{"formula": "ordered Ta1.5Nb0.5Mo", "sg": "P4/mmm", "xc": "PET-OMat-S (machine-learned potential)", "bulk modulus B0 [GPa]": 205}
{"formula": "Sr3BiS4", "sg": "I4/mmm", "case": "neutral S vacancy (next to 1 Bi and 5 Sr), 32-atom cell", "xc": "DFT-r2SCAN", "density of states within about 0.4 eV of the Fermi energy [states/eV per atom]": 0.275}
{"formula": "Al2SbP", "sg": "P-4m2", "xc": "RPA@r2SCAN", "alloy formation enthalpy from the F-43m parent compounds AlP and AlSb [meV/atom]": 74.03}
{"formula": "Rb2CaMgSb2", "sg": "P-4m2", "case": "neutral Sb vacancy, 24-atom cell, from the pure elements", "xc": "DFT-r2SCAN", "defect formation energy [eV]": 3.6}
{"formula": "LiNaPb2Br5Cl", "sg": "P1", "xc": "DFT-r2SCAN", "ΔHf [eV atom⁻¹]": -1.5}
{"formula": "SrGe2 (strontium digermanide)", "sg": "R-3m", "case": "neutral Ge vacancy (site 2 of 2), 24-atom cell, Ge-rich", "xc": "DFT-HSE06", "remark": "doubtful: it includes the strain energy of another functional's geometry", "defect formation energy [eV]": 1.1}
{"formula": "Co4Pd", "sg": "P-3m1", "xc": "PET-OMat-S (machine-learned potential)", "elastic stiffness c44 [GPa]": 70.22, "Poisson's ratio (Voigt–Reuss–Hill average)": 0.296, "polycrystalline longitudinal elastic wave velocity vl [km/s]": 5.513, "polycrystalline transverse sound velocity [km/s]": 2.968, "Debye temperature from elastic constants [K]": 432.2}
{"formula": "Hf2TaMoSi2", "sg": "Pmc2_1", "case": "neutral Ta vacancy, 24-atom cell", "xc": "DFT-r2SCAN", "density of states within about 0.4 eV of the Fermi energy [states/eV per atom]": 0.388}
{"formula": "ScCoCuSn", "sg": "F-43m", "case": "neutral Sc vacancy, 32-atom cell", "xc": "DFT-r2SCAN", "density of states within about 0.4 eV of the Fermi energy [states/eV per atom]": 0.746}
{"formula": "WCrO4", "sg": "Cmmm", "case": "(010) surface, 6.7 Å film", "xc": "HSE03", "remark": "not the ground state", "net spin moment [μ_B/atom]": 0.7}
{"formula": "Hf3Ti7Ga3Sb3", "sg": "P-62m", "case": "neutral Ga-on-Sb antisite, 32-atom cell, from the pure elements", "xc": "DFT-r2SCAN", "defect formation energy [eV]": 0.2}
{"formula": "PtTe", "sg": "R-3m", "xc": "r2SCAN+rVV10", "density of states within about 0.4 eV of the Fermi energy [states/eV per atom]": 0.442}
{"formula": "Mg2Si", "sg": "P-62m", "case": "(10-10) surface, 12.2 Å film", "xc": "DFT-r2SCAN", "surface energy [J/m2]": 0.9}
{"formula": "Eu3B2O6", "sg": "R-3c", "xc": "DFT-PBEsol", "cell parameter a [Å]": 8.941, "length of lattice vector c [Å]": 12.25, "experiment": "a = 9.069, c = 12.542 Å (rhombohedral, single crystal, X-ray diffraction)"}
{"formula": "Zr2PdNiCu2Ga2", "sg": "P-4m2", "case": "neutral Cu vacancy (14-fold site), 32-atom cell, from the pure elements", "xc": "r2SCAN+rVV10", "defect formation energy [eV]": 0.2}
{"formula": "ScPd7As2", "sg": "I4/mmm", "case": "(100) surface, 8.0 Å film", "xc": "DFT-HSE06", "remark": "doubtful: it includes the strain energy of another functional's geometry", "surface energy [J/m2]": 1.2}